Relaxed structures from a DFT study of interstitial O next to interstitial O in HfO2 (Pca21)

They can include metastable forms, forms that only their symmetry keeps from distorting, and reference structures, such as a clean host or a free molecule. Many lattices were held, and may come from another functional. Learned potentials proposed many of the starting structures, and made any amorphous part.

A supercell with the defect (48 Hf and 98 O atoms, charge -1, net moment 1 μB), relaxed in HSE06:
146
Lattice="-5.2461 -10.0602 5.0588 -5.2461 5.0301 -10.1176 5.2461 -5.0301 -10.1176" pbc="T T T"
Hf -0.217 -1.179 -17.665
O -1.42 -4.834 -16.451
O -1.465 0.147 -16.408
O -0.749 -2.177 -15.834
Hf -2.465 -6.174 -15.174
Hf 0.16 -3.865 -15.176
Hf -2.573 -1.251 -15.105
O -3.823 -5.064 -13.94
O -1.201 -4.852 -13.92
O -3.759 -0.013 -13.868
O -1.195 0.163 -13.884
O -4.529 -7.851 -13.384
O -1.933 -7.18 -13.36
O 0.677 -2.875 -13.344
O -1.998 -2.166 -13.265
Hf -0.154 -6.223 -12.668
Hf -2.805 -8.879 -12.646
Hf -5.405 -6.185 -12.645
Hf 2.441 -3.868 -12.643
Hf -0.161 -1.164 -12.627
Hf -2.732 1.223 -12.6
Hf -2.756 -3.895 -12.538
O -4.639 -3.072 -12.29
O -4.051 -10.263 -11.384
O -1.405 -9.887 -11.413
O -3.954 -5.34 -11.38
O 1.226 -5.236 -11.385
O -1.349 -4.858 -11.399
O 3.831 -4.838 -11.37
O -1.353 0.218 -11.354
O -3.915 -0.199 -11.323
O -5.966 -7.224 -10.851
O -0.705 -7.224 -10.883
O -3.325 -7.946 -10.83
O 1.926 -2.867 -10.838
O -0.663 -2.145 -10.803
O -3.323 2.185 -10.794
O -3.111 -3.012 -10.458
O -5.846 -1.976 -10.457
Hf 0.183 -8.9 -10.16
Hf -5.021 -3.809 -10.152
Hf -2.454 -11.224 -10.123
Hf -5.102 -8.912 -10.114
Hf -2.452 -6.229 -10.147
Hf 2.801 -6.221 -10.114
Hf 0.196 -3.856 -10.118
Hf -5.06 1.194 -10.084
Hf -2.394 -1.16 -10.05
O -3.836 -10.255 -8.852
O -1.219 -9.871 -8.884
O -3.866 -5.24 -8.881
O 1.427 -5.199 -8.852
O -6.463 -4.809 -8.877
O -1.218 -4.837 -8.9
O -6.488 0.229 -8.854
O 4.039 -4.833 -8.829
O -3.84 -0.178 -8.828
O -1.207 0.2 -8.837
O 0.716 -7.873 -8.415
O -1.938 -7.193 -8.386
O -1.94 -12.239 -8.323
O -4.568 -7.889 -8.343
O -7.154 -7.171 -8.315
O 3.33 -7.201 -8.326
O 0.694 -2.865 -8.295
O -4.556 2.17 -8.261
O -4.587 -2.893 -8.206
O -7.244 -2.102 -8.199
O -1.914 -2.098 -8.2
Hf -0.167 -6.195 -7.654
Hf -2.813 -3.824 -7.673
Hf -0.201 -11.248 -7.608
Hf -2.812 -8.859 -7.614
Hf 2.44 -8.903 -7.644
Hf -5.414 -6.176 -7.619
Hf 2.451 -3.858 -7.55
Hf -8.051 -3.845 -7.584
Hf -5.445 -1.169 -7.6
Hf -0.163 -1.177 -7.56
Hf -2.801 1.177 -7.561
O 1.191 -10.271 -6.363
O -1.444 -9.895 -6.36
O -4.031 -5.177 -6.388
O -1.391 -4.768 -6.406
O -4.021 -10.239 -6.321
O -9.27 -5.21 -6.316
O 1.166 -5.235 -6.287
O -6.648 -4.826 -6.343
O -4.038 -0.194 -6.322
O -1.406 0.201 -6.306
O -0.822 -7.265 -6.049
O 1.908 -7.906 -5.947
O -3.412 -7.829 -5.895
O -0.714 -12.235 -5.782
O -5.964 -7.18 -5.774
O -3.305 -2.879 -5.763
O 1.906 -2.847 -5.768
O -3.335 2.168 -5.76
O -8.567 -2.865 -5.746
O -5.947 -2.137 -5.74
O -0.674 -2.138 -5.726
Hf -2.477 -6.105 -5.263
Hf 0.105 -8.894 -5.183
Hf -5.057 -8.868 -5.053
Hf -5.071 -3.831 -5.08
Hf -2.446 -1.19 -5.057
Hf 0.172 -13.914 -5.05
Hf -2.447 -11.243 -5.045
Hf -7.692 -6.172 -5.047
Hf 0.177 -3.846 -5.014
O 0.646 -7.296 -4.012
O -3.828 -5.264 -3.855
O -3.842 -10.26 -3.796
O -1.164 -9.935 -3.829
O -2.069 -7.548 -3.821
O -9.091 -5.207 -3.785
O -1.216 -4.969 -3.848
O -6.458 -4.83 -3.813
O -3.834 -0.203 -3.794
O -1.236 0.174 -3.773
O -4.53 -2.894 -3.259
O -1.903 -2.211 -3.256
O -1.927 -12.24 -3.232
O -4.571 -7.926 -3.165
O -7.176 -7.186 -3.234
O 0.701 -2.844 -3.185
Hf -2.769 -3.914 -2.564
O -1.921 -7.092 -2.47
Hf -5.424 -6.206 -2.542
Hf -0.175 -1.168 -2.508
Hf -2.849 -8.953 -2.431
Hf -0.026 -6.162 -2.399
O -1.392 -9.886 -1.263
O -3.999 -5.24 -1.306
O -1.32 -4.768 -1.278
O -4.03 -10.255 -1.248
O -3.304 -2.881 -0.759
O -5.939 -7.188 -0.698
O -0.68 -2.137 -0.677
O -3.316 -7.965 -0.546
Hf -2.44 -11.226 0.015
Hf -5.098 -8.885 0.044
Hf -2.436 -6.202 0.017
O -3.871 -5.242 1.227
O -3.852 -10.265 1.276
O -4.594 -7.931 1.872
